When SnS2 in Fd-3m (at 2 GPa) is calculated with HSE, the V/N is 22.6 Å³/atom.